## SiC3 (R3m, no. 160)
PBE0@PBE results
calculated lowest direct bandgap: 4.846 eV

## tetragonal Pb2CsCl5, pressurized to 3 GPa
DFT (PBEsol) results
calculated lowest direct bandgap: 3.751 eV